Calculated properties

Ag2AlBO4 (P21/c) / r²SCAN / calculated band gap 1.18 eV
TiZnBi₂O₆ (P1) / r²SCAN+D4 / density 6.90 g/cm³
MnCuNaGeO₄ (I-4) / r²SCAN+U / density 4.47 g/cm³ / energy above competing phases 80 meV/atom
VPd₂O₆ (P4₂/mnm) / r²SCAN / shear modulus 86 GPa / Young's modulus 230 GPa
Ag5S3 (P1) / r²SCAN+rVV10 / formation energy -0.07 eV per atom
NiWO4 (I41md) / a test of r²SCAN+U's magnetic order (no splitting calculated) (remark: not an altermagnet) / mean altermagnetic splitting in HSE06 0.000 eV
ScMoSbO6 (Cmmm) / r²SCAN+rVV10 / volume 11.6 Å³ per atom
LaMnCoSi2 (P4/nmm) / r²SCAN / density 5.92 g/cm³ / energy above competing phases -6 meV/atom / cohesive energy 4.89 eV/atom / states at Fermi level 0.52 per eV per atom
BeAl2SiN4 (Pc) / GW (G0W0 from r²SCAN) / calculated band gap 7.29 eV
Ru₂Gd₅O₁₂ (C2/m) / r²SCAN / shear modulus 69 GPa / Young's modulus 182 GPa
YGaMoO6 (Pna21) / r²SCAN / formation energy -2.64 eV per atom
MoSn₂Te₅ (Cm) / r²SCAN+rVV10 / formation energy -0.14 eV per atom
FeF₃ (P6/mmm) / r²SCAN / gain of a non-collinear order over the lowest collinear one 11.6 meV per magnetic atom / gain of a non-collinear order with the crystal held 12.8 meV per magnetic atom / gain of a non-coplanar order over the lowest flat or collinear one 0.0 meV per magnetic atom / gain of the lowest order found, collinear or not, over the try's own 11.6 meV per magnetic atom / angle between the nearest spins that lie on no one line 120 ° / net moment per magnetic atom with spins free to turn 0.00 μB
Cr₂Rb₂Te₂S (P2/m) / HSE06 / calculated band gap 1.57 eV
keutschite (Cu₂AgAsS₄), (112) facet / r²SCAN+rVV10 (remark: may be polar) / surface energy 0.53 J/m²
Fe₆TaP₄ (P-6m2) / r²SCAN / density 8.30 g/cm³ / energy above competing phases 88 meV/atom / cohesive energy 4.87 eV/atom / states at Fermi level 0.54 per eV per atom
CaGeO₄ (P2₁2₁2₁) / r²SCAN / volume 12.0 Å³ per atom
InCu₅Te₄ (P1) / r²SCAN+rVV10 / volume 23.2 Å³ per atom
CoMnGe₂ (P2₁) / r²SCAN / density 8.27 g/cm³ / energy above competing phases 169 meV/atom / cohesive energy 3.94 eV/atom / states at Fermi level 0.48 per eV per atom
Tl₂SiTeO₆ (P-31c) / HSE06 / calculated least direct gap 3.31 eV
alpha-Al₂S₃ / r²SCAN / calculated least direct gap 3.49 eV; vs measured: band gap 4.1 eV
Co₂ScSi (Fm-3m) / r²SCAN / density 6.34 g/cm³ / energy above competing phases 61 meV/atom / cohesive energy 5.07 eV/atom / states at Fermi level 0.22 per eV per atom
CrSn3P4 (P4/mmm) / r²SCAN+rVV10 / magnetic moment 0.00 μB per atom
MnSrO₂ (Cmc2₁) / r²SCAN / magnetic moment 0.00 μB per atom